Computed values

formula  symmetry  case  method  remark  result
SnGeO2  P4/nmm  +1.6% biaxial strain in the (001) plane  LDA (VWN)  doubtful  directionally averaged hole effective mass (harmonic mean) 0.949 m_0
α-titanium nitride bromide  Pmmn  -1.5% biaxial strain in the (001) plane  LDA  doubtful  directionally averaged hole effective mass (harmonic mean) 0.287 m_0
MgCl2 (magnesium chloride)  -  nanosheet  r²SCAN  -  directionally averaged hole effective mass (harmonic mean) 0.991 m_0; average two-dimensional elastic modulus E2D 41.07 N/m
Sb4N3F3  C2/m  -  PBE+rVV10L  doubtful: the gap is so narrow that the bands may be inverted  directionally averaged hole effective mass (harmonic mean) 0.320 m_0
ordered InTe0.25Se0.25S0.5  P3m1  -  PBE+D3(BJ)  doubtful: the gap is so narrow that the bands may be inverted  directionally averaged hole effective mass (harmonic mean) 0.447 m_0
PbZnF4  Cmc2_1  -  r²SCAN  doubtful  directionally averaged hole effective mass (harmonic mean) 2.228 m_0
Sr2CaTi3O9  P4/mmm  at 4.5 GPa  LAK  doubtful  directionally averaged hole effective mass (harmonic mean) 1.150 m_0
lithium niobite (LiNbO2)  -  at 1.5 GPa  PBE  -  directionally averaged hole effective mass (harmonic mean) 0.628 m_0
ordered Sn0.25Si0.75C  Pmm2  -  RPBE  -  directionally averaged hole effective mass (harmonic mean) 0.628 m_0
ordered WS1.25Se0.75  P3m1  -1% biaxial strain in the (0001) plane  LDA  -  directionally averaged hole effective mass (harmonic mean) 0.889 m_0
Ga2BP3  Imm2  -  PBEsol  -  directionally averaged hole effective mass (harmonic mean) 0.240 m_0
ordered Hf0.25Zr0.5Ti0.25Se2  Amm2  -  vdW-DF  doubtful  directionally averaged hole effective mass (harmonic mean) 0.315 m_0
ordered Sn0.25Ge0.5Si0.25O2  C2/m  -1.5% biaxial strain in the (001) plane  LDA  -  directionally averaged hole effective mass (harmonic mean) 1.377 m_0; E_strained − E_unstrained 5.413 meV atom⁻¹; average in-plane normal stress (+ tensile, − compressive) -6.182 GPa
SnPN3  Amm2  -  LDA  -  directionally averaged hole effective mass (harmonic mean) 0.945 m_0
ordered CuIn0.75Al0.25O2  P2/m  +1% uniaxial strain along [001]  r²SCAN  doubtful  directionally averaged hole effective mass (harmonic mean) 1.561 m_0
SnCSi2O8  P3m1  -  PBE  doubtful  directionally averaged hole effective mass (harmonic mean) 2.065 m_0
ScIn2Al3N6  P3m1  -  r²SCAN  -  directionally averaged hole effective mass (harmonic mean) 0.667 m_0
ordered CdSn0.5Ge0.5O3  R3  -  r²SCAN  -  directionally averaged hole effective mass (harmonic mean) 2.096 m_0
ordered Hf0.25Zr0.75O2  Pmm2  +2.4% biaxial strain in the (100) plane  r²SCAN  doubtful  directionally averaged hole effective mass (harmonic mean) 1.323 m_0
ordered Hf0.25Zr0.5Ti0.25O2  I-42m  +1.5% uniaxial strain along [110], other dimensions held  PBEsol  -  directionally averaged hole effective mass (harmonic mean) 1.633 m_0; E_strained − E_unstrained 1.842 meV atom⁻¹; axial stress under uniaxial loading (tensile positive) 4.137 GPa
Cs2CdSeSO6  R3m  at 1.5 GPa  LAK  doubtful  directionally averaged hole effective mass (harmonic mean) 6.919 m_0
Ta2O5 (tantalum pentoxide)  Cm  +1.5% shear strain between [100] and [010]  PBEsol  -  directionally averaged hole effective mass (harmonic mean) 2.278 m_0; E_strained − E_unstrained 0.684 meV atom⁻¹; shear stress τ 1.083 GPa
Ge2SnN4  R3m  -  PBEsol  doubtful  directionally averaged hole effective mass (harmonic mean) 0.867 m_0
CsRbCa2Cl6  P4/mmm  -  PBE  doubtful  directionally averaged hole effective mass (harmonic mean) 1.826 m_0